Simulation summary

DFT-PBEsol predicts that Sn2ZrSr3O9 (Cmmm, orthorhombic) has an energy of formation of -2.67 eV per atom. PBE+U gives CrTiCa2O6 (I4/mmm, tetragonal) an energy of formation of -3.04 eV per atom. DFT-r2SCAN gives tetragonal rutile VO2 (remark: doubtful: it includes the strain energy of another functional's geometry) an energy of formation of -2.64 eV per atom. In the lab, it shows a formation enthalpy of -713 kJ/mol, or -2.46 eV/atom (tetragonal). PBE+U predicts that La3GdAsP7 (Cc, monoclinic) has an energy of formation of -1.08 eV per atom. PET-MAD-S 1.6+D3(BJ) (machine-learned potential) predicts that gamma-CuBr (F-43m, cubic) (initial structure: I-4m2) has an energy of formation of -0.43 eV per atom. In experiments on it, the formation enthalpy is -104.6 kJ/mol (298 K). DFT (LDA) predicts that InTi3N4 (Pm-3m, cubic) has an energy of formation of -1.35 eV per atom. SevenNet-l3i5 (machine-learned potential) predicts that Hf2SrPbO6 (P-6m2, hexagonal) has an energy of formation of -2.56 eV per atom. DFT-PBE gives AlPt (R-3m, rhombohedral) an energy of formation of -0.81 eV per atom. Experiment gives AlPt (P213) a formation enthalpy of -47.95 kcal/mol (298 K).